HfZr₂O₆ (P3̄m1, No. 164) / PBEsol / electron effective mass 0.83 m_e
Mg6CoNi2 (P2), +2% biaxial strain in the (001) plane, other dimensions held / PBEsol / density of states within about 0.4 eV of the Fermi level 0.674 states/eV per atom / spin polarisation near the Fermi level -26.43 % / largest spin moment on one atom 0.928 μB / energy relative to the unstrained cell 6.387 meV/atom / mean in-plane stress, positive in tension 2.894 GPa